DFT results

transition-state theory on rev-vdW-DF2//r2SCAN+rVV10 predicts that the reaction Hf(NMe2)4 → C8H23HfN4* + H* (by C-H scission; Hf(NMe2)4 = tetrakis(dimethylamido)hafnium) at a full inhibitor layer of trimethylamine (bound by NMe3 → C3H8N* + ½ H2; 3.2 per nm²) on bare Ru(0001) surface (10 Pa gas pressure, 1.57 nm² cell) (remark: not checked against measurements; assumes that the H is carried off; with estimated vibrations) has a log10 of the net rate per site in s⁻¹ at 150 °C, ignoring competing reactions of -13.8, a log10 of the net rate per site in s⁻¹ at 250 °C, ignoring competing reactions of -12.5 and a log10 of the net rate per site in s⁻¹ at 350 °C, ignoring competing reactions of -11.5. HISS predicts that interstitial O in a-InGaZnO4 cooled at a rate of 270 K ps⁻¹ (at a site where it rests at charge 0 as a peroxide ion, with O bonded to Ga at 1.95 Å, Zn at 2.02 Å, and O bonded to Zn at 1.95 Å, In at 2.15 Å, Fermi level at the conduction band minimum, against ½O2) (remark: a learned potential made the glass; not checked against measurements, and a related check on crystals missed; one site in one model) has a ΔEf (charge 0) of 0.51 eV and a ΔEf (charge -2) of -2.26 eV. PBE0-D3(BJ)//ωB97X-D3(BJ) predicts that gaseous Te(CF3)2 (name: bis(trifluoromethyl)tellurium) (remark: not checked against measurements) has a vertical IP of 9.56 eV, an adiabatic ionization energy of 9.24 eV, an EA (vertical) of 0.36 eV, an EA_ad of 1.23 eV and an anion vertical detachment energy of 3.06 eV. harmonic transition-state theory on optB88-vdW//rev-vdW-DF2 gives the reaction CH3NH2* → CH3* + NH2* on Ni/Si-terminated NiSi(010) (axes b < a < c) (remark: the same calculation in rev-vdW-DF2 missed its lab check on barriers) a 200 °C forward rate constant, log10(k/s⁻¹) of -5.4, a 300 °C forward rate constant, log10(k/s⁻¹) of -2.0, a 400 °C forward rate constant, log10(k/s⁻¹) of 0.4, a log10 kb (s⁻¹ per site, unit coverages) at 300 °C of -10.1 and a log10 of the reaction probability per incident gas molecule at 300 °C of -7.2. harmonic transition-state theory on RPBE//rev-vdW-DF2 gives the elementary step CHCHC* + * → CHC* + CH* on tetragonal MoSi2(112) with Si termination (remark: a much lower path may exist) a 200 °C forward rate constant, log10(k/s⁻¹) of -14.2, a 300 °C forward rate constant, log10(k/s⁻¹) of -9.4 and a 400 °C forward rate constant, log10(k/s⁻¹) of -6.1. r2SCAN+rVV10 gives the reaction Si-N + HF → Si-F + H-N of one molecule with one Si-N bond in Si3N4 in the amorphous state (product of attack on Si with 4 N ligands, at one bond of length 1.63 Å selected for a low TS, leaving N attached to 2 Si at 113° relative to the bond) (remark: a learned potential made the glass; the molecule splits at another bond first; the attacked bond doesn't fully break) a d(Si–N) between the attacked and leaving atoms of 1.69 Å, a Si···F separation of the attacked centre and the guest molecule's F of 1.70 Å, a separation between the incoming molecule's F and the transferred H of 2.08 Å and an interatomic distance between the departing N and the migrating H of 1.01 Å. RPBE on rescaled r2SCAN geometries gives a freestanding 1.78-nm-thick (111)-oriented thin film of Ir (iridium) [Fm-3m] (slab of 8 atomic layers, ordered N adlayer (7.8 atoms/nm²) on the top surface) a N(EF) per atom of the conductor of 1.11 states/(eV atom). RPBE-D3//r2SCAN+rVV10 predicts that GaMe3 adsorbed on amorphous SiO2 with 4.1 Si-CH3 per nm² (coverage 0.69 per nm², reacted: split into GaC2H6 (on O) and CH3 (on Si), 1 Ga-C bond opened) (remark: not checked against measurements; one small patch, and a learned potential made the glass; other products may be lower) has an E_ads for reactive adsorption from the gas phase (negative if exothermic) of -1.44 eV. DFT-HSE06 gives interstitial H near the interface of Hf0.5Zr0.5O2/SiO2 on Si(001) (2.8 Å into the amorphous SiO2 from interface 3, the second interface of SiO2 with Hf0.5Zr0.5O2, bonded to 1 O at charge +1, bonded to 1 Si at charge -1, Fermi level at the VBM of Si, against H2 molecules) (remark: one site in one model; not checked against measurements) a ΔEf, charge state +1 of -0.12 eV. transition-state theory on ωB97M-V//r2SCAN+rVV10 predicts that the reaction [C6H5N]H* + AlMe2(OiPr) → [C6H5N]AlMe(OiPr)* + CH4 (AlMe2(OiPr) = isopropoxodimethylaluminium) at a full inhibitor layer of aniline (bound by aniline + OH* → C6H6N* + H2O; 4.5 per nm²), less one molecule per cell, on a-Al2O3 (7.2 OH/nm²) (10 Pa gas pressure, 1.11 nm² cell) (remark: not checked against measurements; one patch of a glass that a learned potential made; the slab has a lower form; with estimated vibrations) has a lg(k/s⁻¹) for the reaction starting from the adsorbed state, 250 °C of 1.7. r2SCAN + T-matrix and Boltzmann transport gives the Cr_Ga defect in beta-gallium sesquioxide [C2/m] (octahedral Ga site, neutral charge state, 3 unpaired electrons, defect concentration 1 × 10²⁰ cm⁻³, directionally averaged) (remark: this method missed its lab check; leaves out scattering by the defect's spin or reorientation) a κph at T = 200 K of 30.6 W/(m·K), a κph at T = 400 K of 13.1 W/(m·K) and a κph at T = 600 K of 8.48 W/(m·K). RPBE//rev-vdW-DF2 gives the bond scission step c-[C(CH3)(SiCl2)CHCHCHCH]* → c-[C(CH3)(SiCl)CHCHCHCH]* + Cl* on the Sc/Si termination of ScSi(010) (lattice constants c < a < b) (remark: the top lies below the separated reactants or products) an intrinsic activation energy of the surface step, from the adsorbed reactant of 0.02 eV. DFT-r2SCAN predicts that an In atom (with a share of the trapped electrons; neighbours O at 2.15, 2.15, 2.22 and 2.28 Å; nearest metal Ga at 2.67 Å; 2.69 Å from the defect) at interstitial H (charge -1; as a hydroxyl; nearest metals Ga at 2.4 Å, In at 2.4 Å, In at 2.7 Å, Ga at 2.9 Å and In at 2.9 Å) in amorphous In-Ga-Zn oxide (In:Ga:Zn = 5:1:3) (remark: a learned potential made the glass; the structure isn't a minimum in HSE06; metals trap two of the electrons, and in HSE06 such forms are almost never as stable as charge +1; includes a lasting rearrangement of the glass) has a number of s electrons gained within the atom's sphere on introducing the defect of 0.13. HSE06-D3(BJ)//r2SCAN+rVV10 predicts that the reaction Al* + 3 F* + 2 NH3(g) → Al vacancy + AlF(NH2)2(g) + 2 HF(g) at a top Al atom (originally bonded to 5 F) on α-AlF3(01-12) at the pentacoordinated surface site (lateral cell area of 1.92 nm²) (remark: r2SCAN+rVV10 missed its lab check on which materials etch) has an energy of the overall reaction per atom removed of 6.99 eV. ωB97M-V/SMD//B3LYP-D4 with no outer waters and a literature proton hydration energy gives the aqueous half-reaction [Co(C6H5O7)(H2O)3] + e⁻ ⇌ [Co(C6H5O7)(H2O)3]⁻ (ligand, in any protonation state: citrate) (remark: this method missed its lab check; the method's mean absolute error on like measurements is 0.49 V) a standard reduction potential E° versus the standard hydrogen electrode of 1.43 V. r2SCAN+rVV10//rev-vdW-DF2 predicts that N(CH3)2 loss from Si(CH3)3(N(CH3)2)* to give Si(CH3)3* + N(CH3)2* on molybdenum (110) (remark: not checked against measurements) has an energy change of the surface reaction, each species adsorbed on its own of -1.14 eV.